First-principles data

In4P2AsSb (P-4m2, no. 115), under 8 GPa; PBEsol; lowest zone-centre optic mode frequency (negative when imaginary) 14.17 cm⁻¹